Calculated properties

ordered Rb0.6Li0.4I (Immm) by r²SCAN -> lowest optical-branch frequency at the BZ center (negative for an imaginary mode) -69.28 cm-1, zero-frequency electronic refractive index (directional average) 1.757
CaAuLi (Imm2), at 4.5 GPa by PET-OMat-S (machine-learned potential) -> lowest optical-branch frequency at the BZ center (negative for an imaginary mode) 58.63 cm-1